According to DFT (r2SCAN), an O atom (bonded to 1 Ga and 2 Zn; 2.68 Å from the defect) at interstitial H (charge -1; as H on metal; nearest metals Zn at 1.6 Å, Zn at 1.8 Å, Ga at 2.8 Å, Zn at 2.9 Å and Zn at 2.9 Å) in amorphous GaZnO_x (Ga/Zn = 1/1) (remark: not checked against measurements; a learned potential made the glass; usually not the lowest form at this charge; without the cell's charged background, about 0.2 eV higher per unit of positive charge; with the core hole its sign may differ) has an initial-state O 1s core-level binding energy shift relative to the O average in the defect-free film of -0.32 eV and an initial-state ΔBE(O 1s) vs. the same atom without the defect of -0.46 eV.